Rb3KCu2Sb2 (space group Pm) by AM05 (remark: doubtful: it includes the strain energy of another functional's geometry) → formation enthalpy -0.23 eV/atom
AgTi4 (space group R-3m) by MACE-MPA-0 (machine-learned potential) → formation enthalpy 0.06 eV/atom
ordered SnSe0.625S0.125Te0.25 (space group F222) by DFT-r2SCAN → formation enthalpy -0.35 eV/atom
MgLa2TaO6 (space group R-3) by DFT-r2SCAN (remark: doubtful: a missing or small moment may come from starting with too little spin, or none) → formation enthalpy -3.38 eV/atom
H3PSe4 (space group Cm) by RPA@r2SCAN → formation enthalpy 0.03 eV/atom
VCu3 (space group Fm-3m) by PET-OMat-S (machine-learned potential) → formation enthalpy 0.15 eV/atom
La2TiZnAs2O2 (space group P-4m2) by SevenNet-l3i5 (machine-learned potential) → formation enthalpy -1.93 eV/atom
CoSi2 (space group Pnnm) by RPA@r2SCAN → formation enthalpy -0.07 eV/atom [measured: CoSi2 (Fm-3m): formation enthalpy = -24.6 kcal/mol (298 K)]
AuGaTe2 (space group I-42d) by rSCAN (remark: doubtful: it includes the strain energy of another functional's geometry) → formation enthalpy -0.29 eV/atom
VCrC (space group P-31m) by DFT-r2SCAN → formation enthalpy -0.29 eV/atom
MnCoIn (space group I4mm) by DFT-PBEsol → formation enthalpy 0.11 eV/atom
ordered Cd0.5Hg0.5S0.5Se0.5 (space group I-4m2) by PET-OMat-S (machine-learned potential) → formation enthalpy -0.39 eV/atom
Eu2Pt (space group Fm-3m) by SevenNet-l3i5 (machine-learned potential) → formation enthalpy -0.82 eV/atom
SrAuO2 (space group Cmmm) by GAM → formation enthalpy -1.19 eV/atom
PtSeO4 (space group Cmcm) by DFT-PBEsol → formation enthalpy -0.60 eV/atom
CrPt12 (space group Im-3) by DFT-r2SCAN (remark: not the ground state; doubtful) → formation enthalpy -0.01 eV/atom
orthorhombic barium vanadium sulfide by OFR2 (remark: doubtful: it includes the strain energy of another functional's geometry) → formation enthalpy -1.58 eV/atom
SrCuMnGe2 (space group I-4m2) by TM → formation enthalpy -0.37 eV/atom
MnCo2Fe9 (space group P4/mmm) by DFT-HSE06 (remark: doubtful: the cell isn't fully relaxed) → formation enthalpy 0.01 eV/atom
PtRuCu2Al6 (space group P3m1) by DFT-PBEsol → formation enthalpy -0.51 eV/atom
ordered Mg0.2Cd0.4Hg0.4S (space group C2/m) by PET-OMAD-S (machine-learned potential) → formation enthalpy -0.52 eV/atom
PbMn2S6 (space group P-31m) by DFT-PBEsol (remark: not the ground state) → formation enthalpy -0.39 eV/atom
FePd2Co2Pt4 (space group Cm) by BEEF-vdW (remark: doubtful: it includes the strain energy of another functional's geometry) → formation enthalpy -0.07 eV/atom
Ti2PtAl3 (space group P63/mmc) by WC (remark: doubtful: it includes the strain energy of another functional's geometry) → formation enthalpy -0.68 eV/atom
Mo3Ir2Ni (space group P-6m2) by DFT-HSE06 (remark: doubtful: the reference from which the result counts may be unsound) → formation enthalpy 0.00 eV/atom
LaCu2O4 (space group I41/a) by DFT-HSE06 → formation enthalpy -1.64 eV/atom
ordered Cu2HgSn0.5Ge0.5Se4 (space group Amm2) by MACE-MPA-0 (machine-learned potential) → formation enthalpy -0.27 eV/atom
AuHg5 (space group P21/m) by GAM (remark: doubtful: it includes the strain energy of another functional's geometry) → formation enthalpy 0.35 eV/atom
VSeS (space group Pm) by BEEF-vdW (remark: doubtful: it includes the strain energy of another functional's geometry) → formation enthalpy -0.78 eV/atom
Ti2Zn3Rh3 (space group R-3m) by PET-OMat-S (machine-learned potential) → formation enthalpy -0.47 eV/atom
TaCu3 (space group Fm-3m) by RPA@r2SCAN → formation enthalpy 0.14 eV/atom
AgPd2Zn (space group Fm-3m) by MACE-MPA-0 (machine-learned potential) → formation enthalpy -0.29 eV/atom